Calculated properties

[transition-state theory on rev-vdW-DF2//r²SCAN+rVV10 (no better than guessing on published processes)] pristine TiN(100) against an amorphous SiO₂ surface carrying 4.1 OH groups per nm², initial uptake of (1-ethyl-1,4-cyclohexadiene)(ethylbenzene)ruthenium after the inhibitor aniline (100 Pa; a full layer wherever it stays), precursor gas at 10 Pa (remark: this method missed its lab check on sticking probabilities; first steps on ideal surfaces, not a film's selectivity; one patch of a glass that a learned potential made; the limits are for a further step that takes 1 s or no time; the reference surface relaxed to a lower form; the slab has a lower form; this approach missed its lab check on selectivity; uptake on SiO2 is rough; uptake on TiN(100) is rough): lower limit of the base-10 logarithm of the rate of uptake on TiN(100) relative to that on SiO₂ at 150 °C = -73.9, lower limit of the base-10 logarithm of the rate of uptake on TiN(100) relative to that on SiO₂ at 250 °C = -59.7, lower limit of the base-10 logarithm of the rate of uptake on TiN(100) relative to that on SiO₂ at 350 °C = -50.0, upper estimate of the log10 relative uptake rate, TiN (100) versus SiO₂, at 150 °C = -67.7, upper estimate of the log10 relative uptake rate, TiN (100) versus SiO₂, at 250 °C = -51.9, upper estimate of the log10 relative uptake rate, TiN (100) versus SiO₂, at 350 °C = -42.8